Calculated properties

When a neutral Va_K center in monoclinic KF·4H₂O (P2₁/c, no. 14) is calculated with r2SCAN+rVV10, the change of the net moment by a vacancy is 1 μB. When a neutral Va_O center in orthorhombic KNbTeO₆ (Ima2, no. 46) is calculated with HSE06, the change of the net moment by a vacancy is 0.00 μB. We ran r2SCAN+rVV10 on a neutral Va_Ag center in monoclinic Ca₆Ag₂SnTe₃ (C2/m, no. 12) (remark: unsure) and found that its change of the net moment by a vacancy is 0.00 μB. We ran r²SCAN on a neutral N vacancy in Si5O2N2 (P21) and found that its change of the net moment by a vacancy is 1 μB. We ran r2SCAN+rVV10 on a neutral Bi vacancy in Bi3OTe3 (P63/m) and found that its change of the net moment by a vacancy is 0.00 μB. We ran r2SCAN+rVV10 on a neutral Va_Cd center in tetragonal CdIn₄As₄Te (I-4, no. 82) and found that its change of the net moment by a vacancy is 0.00 μB. When a neutral Va_Mo center in orthorhombic LiMoO₂ (Pmmn, no. 59) is calculated with r2SCAN+U, the change of the net moment by a vacancy is 0.00 μB. We ran r²SCAN on a neutral O vacancy in PbBe4HfO7 (P63mc) and found that its change of the net moment by a vacancy is 0.00 μB. We ran r²SCAN on a neutral Va_Si center in orthorhombic Si₂(CN₂)N₂ (Aea2, no. 41) and found that its change of the net moment by a vacancy is 0.00 μB. When a neutral Va_O center in orthorhombic Ca₂RuO₄ (Pbca, no. 61) is calculated with r²SCAN, the change of the net moment by a vacancy is 0.00 μB. We ran r²SCAN on a neutral S vacancy in CuCdGaS3 (Cm) and found that its change of the net moment by a vacancy is 0.00 μB. When a neutral Te vacancy in K2Mo3Te4 (Pm-3m) is calculated with r²SCAN, the change of the net moment by a vacancy is 0.00 μB. We ran r²SCAN on a neutral Va_N center in hexagonal Sr₃CoN₃ (P6₃/m, no. 176) and found that its change of the net moment by a vacancy is 1 μB. We ran r2SCANh on a neutral Va_O center in cubic ordered Ga₀.₅Al₁.₅O₃ (Ia-3, no. 206) and found that its change of the net moment by a vacancy is 0.00 μB. We ran r2SCAN+U on a neutral O vacancy in Li4HfTiO6 (C2) and found that its change of the net moment by a vacancy is 2 μB. We ran r2SCAN+U on a neutral Va_O center in monoclinic Ti₂₂Ta₂O₄₉ (Pm, no. 6) and found that its change of the net moment by a vacancy is 0.00 μB.